compound, space group, case, method, remark, result
(100)-oriented SrGa₂O₄ surface, "P2₁/c, No. 14", "O termination above O and Ga, from the bulk band edges", hybrid DFT (HSE06), -, EA 2.9 eV
ordered Mg₀.₇₅Hg₀.₂₅Se, "P-43m, No. 215", "missing Mg atom, defect formation energy minimized over growth conditions", r2SCAN+rVV10 with HSE06 band edges, -, defect formation energy at the valence band maximum (q = +4) 1.04 eV; defect formation energy at the valence band maximum (q = +3) 0.87 eV; defect formation energy at the valence band maximum (q = +2) 1.03 eV; defect formation energy at the valence band maximum (q = +1) 1.90 eV; defect formation energy at the valence band maximum (q = 0) 2.27 eV; defect formation energy at the valence band maximum (q = -1) 3.07 eV
Zn₂VN₃, "Cmc2₁, No. 36", "substitutional O on the N site, Wyck. 8b, frac. coords. 0.15 0.18 0.39", r2SCAN with HSE06 band edges, further charges may be stable, zero-phonon energy for hole capture at a centre of charge 0 2.19 eV; reorganisation energy λ for hole capture by a centre of charge 0 0.28 eV; mean phonon energy of the q → q + 1 hole-capture transition with q = 0 86 meV; Huang–Rhys factor (lower bound) for hole capture in the 0 charge state 3.2; classical NMP hole-capture barrier (initial charge state 0) 3.30 eV; vertical emission energy for radiative hole capture by the 0 state 1.91 eV
Sb₂S₃, "P-1, No. 2", "substitutional F on the S site, on the 2i (0.06, 0.09, 0.38) site", r2SCAN+rVV10 with HSE06 band edges, -, zero-phonon energy for hole capture at a centre of charge 0 1.41 eV; reorganisation energy λ for hole capture by a centre of charge 0 0.75 eV; mean phonon energy of the q → q + 1 hole-capture transition with q = 0 14 meV; Huang–Rhys factor (lower bound) for hole capture in the 0 charge state 52.6; classical NMP hole-capture barrier (initial charge state 0) 0.15 eV; vertical emission energy for radiative hole capture by the 0 state 0.66 eV